Q: What does PBEsol give for a (100)-oriented film of intermetallic Fe2Pd8Ag (approximately 13 Å thick, indexed in the ordered unit cell, with Mn on the outermost Fe sites)?
A: The work function φ is 4.45 eV.

Q: What does r2SCAN give for a (10-10)-oriented surface of tantalum molybdenum nitride TaMo2N3 (P-31m) (8.6 Å thick film)?
A: The work function φ is 3.78 eV.

Q: What does BEEF-vdW give for a (110)-oriented surface of intermetallic HfPd5In4 (P4/mmm) (7.0 Å thick film)?
A: The work function φ is 4.53 eV.

Task: estimate the optB88-vdW result for a (100)-oriented film of intermetallic RhPt5 (approximately 10 Å thick, with Ni on the outermost Pt sites).
Answer: work function φ 4.72 eV

Task: estimate the r2SCAN result for a (0001)-oriented surface of intermetallic Rh3Ga2Al2 (R-3m) (20.2 Å thick film).
Answer: work function φ 4.81 eV

Q: What does LDA give for a (100)-oriented surface of intermetallic Mg2ScSn3 (Cmmm) (6.7 Å thick film)?
A: The work function φ is 4.23 eV.

Q: What does HSE06 give for a (100)-oriented film of intermetallic LaZn2GaAl (~10 Å thick ({100} of the parent tetragonal lattice), outermost Al replaced by Pb)?
A: The work function φ is 3.89 eV.

Task: estimate the r2SCAN+SOC result for a (001)-oriented surface of intermetallic Sr2Pb (Pnma) (20.2 Å thick film).
Answer: work function φ 2.55 eV

Task: estimate the vdW-DF3-opt1 result for a (110)-oriented surface of intermetallic Ru2PtNiAl4 (P4/mmm) (4.3 Å thick film).
Answer: work function φ 5.04 eV

Q: What does PBEsol give for a (010)-oriented surface of intermetallic CoFe (Cmme) (7.9 Å thick film)?
A: The work function φ is 5.04 eV.

Q: What does OFR2 give for a (10-10)-oriented film of intermetallic Cu7Zn2 (approximately 12 Å thick, with Ag on the outermost Cu sites)?
A: The work function φ is 4.65 eV.

Q: What does PBEsol give for a (110)-oriented surface of rocksalt CeSb (13.3 Å thick film)?
A: The work function φ is 3.34 eV.